[LDA] cubic CdMnAu2 in Fm-3m: net magnetic moment μ = 0.98 Bohr magnetons per atom